r2SCAN+D3 predicts that orthorhombic Li2CsBS3 (space group Pnma, no. 62) has a Raman scattering efficiency of the strongest peak above 50 cm⁻¹ of 181.4 10⁻⁹ per cm and steradian, a differential Raman cross-section per unit volume summed over all non-LO lines above 50 cm⁻¹ of 668.5 10⁻⁹ per cm and steradian, a strongest-peak-to-total Raman area ratio A_peak/A_total of 27 % and a maximum zone-center phonon frequency without the nonanalytic correction of 881 1/cm.
r2SCAN predicts that orthorhombic Y2BaO4 (space group Pnma, no. 62) has a Raman scattering efficiency of the strongest peak above 50 cm⁻¹ of 26.4 10⁻⁹ per cm and steradian, a differential Raman cross-section per unit volume summed over all non-LO lines above 50 cm⁻¹ of 210.6 10⁻⁹ per cm and steradian, a strongest-peak-to-total Raman area ratio A_peak/A_total of 13 % and a maximum zone-center phonon frequency without the nonanalytic correction of 573 1/cm.
r2SCAN predicts that rhombohedral Li4NCl (space group R-3m, no. 166) has a Raman scattering efficiency of the strongest peak above 50 cm⁻¹ of 192.7 10⁻⁹ per cm and steradian, a differential Raman cross-section per unit volume summed over all non-LO lines above 50 cm⁻¹ of 531.9 10⁻⁹ per cm and steradian, a strongest-peak-to-total Raman area ratio A_peak/A_total of 36 % and a maximum zone-center phonon frequency without the nonanalytic correction of 626 1/cm.